Simulation summary

Formula	Space group	System	Functional	Ziman resistivity ρe-ph at T = 77 K (r²SCAN plus SOC correction, if any) [uOhm cm]
CuAu2AsTe4	I-42m, No. 121	-	the Boltzmann equation for a metal (r²SCAN, scaled by Ziman's formula, with PBEsol's spin-orbit correction)	38.71
HfTaN	P3m1, No. 156	spin-orbit: if heavy	the Boltzmann equation for a metal (r²SCAN, scaled by Ziman's formula, with PBEsol's spin-orbit correction)	2.66
hafnium tin carbide MAX phase	P6_3/mmc, No. 194	-	the Boltzmann equation for a metal (r²SCAN, scaled by Ziman's formula, with PBEsol's spin-orbit correction)	2.78
MgAg6Sn	P4/mmm, No. 123	-	the Boltzmann equation for a metal (r²SCAN, scaled by Ziman's formula, with PBEsol's spin-orbit correction)	1.79
eta-Hf3N2	R-3m	-	the Boltzmann equation for a metal (r²SCAN, scaled by Ziman's formula, with PBEsol's spin-orbit correction)	3.88
Sc3TaN4	P6_3/mmc, No. 194	spin-orbit: if heavy	the Boltzmann equation for a metal (r²SCAN, scaled by Ziman's formula, with PBEsol's spin-orbit correction)	0.99
Ta2NbC2	C2/c	-	the Boltzmann equation for a metal (r²SCAN, scaled by Ziman's formula, with PBEsol's spin-orbit correction)	2.84
ordered Hf0.75Zr0.25C	Pm-3m, No. 221	-	the Boltzmann equation for a metal (r²SCAN, scaled by Ziman's formula, with PBEsol's spin-orbit correction)	1.14
TiW7	P4/mmm, No. 123	-	the Boltzmann equation for a metal (r²SCAN, scaled by Ziman's formula, with PBEsol's spin-orbit correction)	0.71
Pt2Te3	R-3m	-	the Boltzmann equation for a metal (r²SCAN, scaled by Ziman's formula, with PBEsol's spin-orbit correction)	6.43
SrLa4Te5	I4/mmm	-	the Boltzmann equation for a metal (r²SCAN, scaled by Ziman's formula, with PBEsol's spin-orbit correction)	8.13
Ta2Mo	P4/nmm, No. 129	-	the Boltzmann equation for a metal (r²SCAN, scaled by Ziman's formula, with PBEsol's spin-orbit correction)	1.89
Ti3CBi	Cmcm, No. 63	-	the Boltzmann equation for a metal (r²SCAN, scaled by Ziman's formula, with PBEsol's spin-orbit correction)	7.57
W3B2	P4/mbm, No. 127	-	the Boltzmann equation for a metal (r²SCAN, scaled by Ziman's formula, with PBEsol's spin-orbit correction)	3.58
Sc2NiPt	Fm-3m, No. 225	spin-orbit: if heavy	the Boltzmann equation for a metal (r²SCAN, scaled by Ziman's formula, with PBEsol's spin-orbit correction)	3.68
Hf6IrSb2	P-62m, No. 189	-	the Boltzmann equation for a metal (r²SCAN, scaled by Ziman's formula, with PBEsol's spin-orbit correction)	10.62
Tl7Pb5	Pmm2, No. 25	-	the Boltzmann equation for a metal (r²SCAN, scaled by Ziman's formula, with PBEsol's spin-orbit correction)	14.80
FeB-type hafnium monosilicide	-	-	the Boltzmann equation for a metal (r²SCAN, scaled by Ziman's formula, with PBEsol's spin-orbit correction)	3.19
LiMgPtSn	F-43m, No. 216	-	the Boltzmann equation for a metal (r²SCAN, scaled by Ziman's formula, with PBEsol's spin-orbit correction)	1.84
tetragonal WSi2	I4/mmm	-	the Boltzmann equation for a metal (r²SCAN, scaled by Ziman's formula, with PBEsol's spin-orbit correction)	1.03
HfTa3C2	P-3m1, No. 164	spin-orbit: if heavy	the Boltzmann equation for a metal (r²SCAN, scaled by Ziman's formula, with PBEsol's spin-orbit correction)	9.33
PtGe2 (platinum digermanide)	Pnnm, No. 58	-	the Boltzmann equation for a metal (r²SCAN, scaled by Ziman's formula, with PBEsol's spin-orbit correction)	5.49
Ta2ReB2	P4/mbm	-	the Boltzmann equation for a metal (r²SCAN, scaled by Ziman's formula, with PBEsol's spin-orbit correction)	3.16
YPt2B2C (yttrium platinum borocarbide)	I4/mmm, No. 139	-	the Boltzmann equation for a metal (r²SCAN, scaled by Ziman's formula, with PBEsol's spin-orbit correction)	7.40